Simulation summary

We ran PBEsol on La2Sc3P4As (Imm2) (+1.6% biaxial strain in the (010) plane) and found that its minimum optical phonon frequency ω_min at the Γ point (imaginary modes negative) is 61.10 cm⁻¹. We ran r2SCAN on VTiZrSi₆ (Cm, monoclinic) and found that its atomic volume is 14.4 Å^3/atom. We ran PBEsol on Al₂LaYSi₂ (P3̄m1, trigonal) (keeping the CaLaAl₂Si₂ lattice) and found that its average DOS within approximately ±0.2 eV of the Fermi level is 0.278 states/eV per atom, its free-carrier plasma energy averaged over all directions is 2.699 eV, its Drude plasma energy ħω_p along the c axis is 2.360 eV, its directionally averaged resistivity–mean free path product is 35.55 10⁻¹⁶ Ω m², its ρ_0λ within the basal plane is 32.25 10⁻¹⁶ Ω m² and its out-of-plane (c-axis) ρλ product is 44.71 10⁻¹⁶ Ω m². When Ti8Mo2NiPt (I4/mmm) (+1.5% biaxial strain in the (100) plane) is calculated with r2SCAN, the average DOS within approximately ±0.4 eV of the Fermi level is 1.268 states/eV per atom, the elastic strain energy is 4.225 meV/atom and the average in-plane stress (tensile positive) is 2.672 GPa.